Task: estimate the DFT (PBEsol) result for Pt$_{3}$Ga (space group I4/mcm).
Answer: DOS within ~0.4 eV of E$_{F}$ 0.533 states/eV per atom

Q: What does mBEEF give for $\mathrm{Sn_{In}}$ in TiAgZnIn (space group P4mm) (1 out of 8)?
A: The DOS within ~0.4 eV of E$_{F}$ is 0.519 states/eV per atom.